r2SCAN+rVV10 predicts that a neutral Cd atom on In's site in InP(001)-(2×2), H-covered (1 H atom per dimer, A$_{cell}$ = 1.39 nm²) (remark: this method missed its lab check) has a segregation energy from the tenth atomic layer to the second atomic layer (negative if favourable) of -0.34 eV, a segregation energy from the tenth atomic layer to the fourth atomic layer (negative if favourable) of -0.29 eV, a segregation energy from the tenth atomic layer to the sixth atomic layer (negative if favourable) of -0.04 eV and a segregation energy from the tenth atomic layer to the eighth atomic layer (negative if favourable) of -0.04 eV.